Calculated properties

r2SCAN+U predicts that K2NaPuF8 [I4/mmm, no. 139] has a distance to the convex hull of 16 meV atom⁻¹ and a density of 4.44 g/cc.